DFT results

| compound | symmetry | case | method | result |
|---|---|---|---|---|
| RbLiCdTe2 | No. 119 | - | DFT-PBEsol | θD from elastic constants 155.3 K |
| Cd2Si2AsSb3 | C2 | - | DFT (LDA) | volume 27.5 A^3/atom |
| Mg3Cd3Se2Te4 | No. 156 | +0.5% (0001) biaxial strain | DFT-PBEsol | frequency of the lowest Γ-point optical mode (negative values denote imaginary frequencies) 20.31 cm-1 |
| Sb2Se2Te | No. 166 | -3% strain along [11-20], no Poisson relaxation | HSE06+D3(BJ) | calculated direct band gap 0.309 eV; strain energy per atom 8.171 meV per atom; axial stress under uniaxial loading (tensile positive) -3.287 GPa |
| CsAuCdSe2 | No. 67 | +1.5% (001) biaxial strain | MS2 | calculated direct band gap 2.460 eV |
| scandium tantalate | No. 119 | ε_[001] = -1.5%, uniaxial | DFT (r2SCAN) | frequency of the lowest Γ-point optical mode (negative values denote imaginary frequencies) 101.7 cm-1; isotropic average of the lattice thermal conductivity tensor at 300 K 14.63 W m-1 K-1; lattice thermal conductivity perpendicular to the c axis at 300 K 19.57 W m-1 K-1; lattice thermal conductivity κL along c at 300 K 4.753 W m-1 K-1; κl,avg (300 K, no isotope scattering) 14.64 W m-1 K-1 |
| In4Al3NP6 | R3m | on the lattice of Ga4Al3NP6 | hybrid DFT (HSE06) | calculated bandgap 0.59 eV |
| BaAg2O2 | No. 141 | - | MACE-MPA-0 (machine-learned potential) | heat of formation -1.23 eV atom⁻¹ |